Calculated properties

ordered Ge0.25Si0.75 (R3m, no. 160), (11-20) facet, 7.8 Å film with H-terminated surfaces / DFT-r2SCAN / film thickness t between the outermost non-hydrogen atom centers: 5.841 Å / closest contact distance among atoms other than hydrogen: 2.342 Å
ordered Sn0.5Ge0.5 (P6_3mc, no. 186), (10-10) facet, 3.7 Å film with H-terminated surfaces / DFT-r2SCAN / film thickness t between the outermost non-hydrogen atom centers: 1.200 Å / closest contact distance among atoms other than hydrogen: 2.618 Å
lonsdaleite Ge, (0001) facet, 16.8 Å film with H-terminated surfaces / DFT-PBE / film thickness t between the outermost non-hydrogen atom centers: 14.12 Å / closest contact distance among atoms other than hydrogen: 2.476 Å
3C-SiC (F-43m), (110) surface, 10.8 Å film, hydrogen-capped / DFT-PBE / film thickness t between the outermost non-hydrogen atom centers: 9.282 Å / closest contact distance among atoms other than hydrogen: 1.879 Å
alpha-Sn (Fd-3m, no. 227), (001) facet, 10.0 Å film with H-terminated surfaces / DFT-PBE / film thickness t between the outermost non-hydrogen atom centers: 8.155 Å / closest contact distance among atoms other than hydrogen: 2.852 Å
hexagonal diamond Si, (0001) facet, 19.1 Å film with H-terminated surfaces / DFT-PBE / film thickness t between the outermost non-hydrogen atom centers: 16.66 Å / closest contact distance among atoms other than hydrogen: 2.355 Å